Computed values

PBE+D3 predicts that a sheet of CuTe2Br has an electron affinity of 4.22 eV.
DFT-r2SCAN gives a freestanding sheet of Ge4H an electron affinity of 4.15 eV.
DFT-r2SCAN gives rhombohedral ordered Ga0.5Al0.5Sb(11-20) surface (No. 160) (6.6 Å film) an electron affinity of 4.70 eV.
RPBE predicts that cubic AlN(110) surface (No. 216) (9.3 Å film) has an electron affinity of 2.78 eV. As measured, AlN (P63mc) has an electron affinity of 1.9 eV.
DFT (LDA) predicts that a sheet of Sn2SSe3 (Cm) (1 layer) (remark: doubtful) has an electron affinity of 5.50 eV.
HSE06@PBE gives monoclinic InGaO3(100) surface (No. 12) (6.4 Å film) an electron affinity of 4.48 eV.
PBE+D3 gives the (11-20) surface of CdZnS2 (P3m1) (9.8 Å film) an electron affinity of 4.06 eV.
DFT-HSE06 gives a freestanding sheet of Pt3SeS5 (remark: doubtful) an electron affinity of 4.50 eV.
PBE0@PBE gives tetragonal MgWO4(110) surface (No. 141) (4.8 Å film) an electron affinity of 3.00 eV.
DFT-r2SCAN predicts that tetragonal BSbO4(110) surface (No. 141) (4.4 Å film) has an electron affinity of 6.32 eV.
DFT-r2SCAN predicts that ferroelectric LiNbO3(11-20) surface (No. 161) (10.1 Å film) has an electron affinity of 3.73 eV. Experiment gives LiNbO3 (R3c) an electron affinity of 1.5 eV.
DFT-r2SCAN predicts that a sheet of Mg2CaCl6 has an electron affinity of 2.40 eV.
vdW-DF-cx predicts that rhombohedral ZnSiN2(11-20) surface (No. 160) (4.6 Å film) has an electron affinity of 4.46 eV.
DFT-PBEsol predicts that Ge-I(110) surface (4.0 Å film, hydrogen-capped) has an electron affinity of 3.09 eV.
SCAN predicts that alpha-Mg3Bi2(11-20) surface (4.7 Å film) has an electron affinity of 3.63 eV.
DFT-PBE gives the (110) surface of chalcopyrite CdGeAs2 (I-42d) (6.3 Å film) an electron affinity of 4.61 eV.